{"compound": "Co2Zn3", "space_group": "P4132", "method": "r2SCAN meta-GGA", "net magnetic moment μ [μB/atom]": 0.6}
{"compound": "scandium silver antimonide Sc2Ag3Sb3", "space_group": "Imm2, no. 44", "method": "r2SCAN+rVV10", "net magnetic moment μ [μB/atom]": 0.0}
{"compound": "CuRu2OI6", "space_group": "P2/m, no. 10", "method": "r2SCAN+rVV10", "remark": "the magnetic order is undecided", "net magnetic moment μ [μB/atom]": 0.0}
{"compound": "iron tungsten oxide Fe2W2O9", "space_group": "C2/c, no. 15", "method": "HSE06 hybrid DFT", "net magnetic moment μ [μB/atom]": 0.0}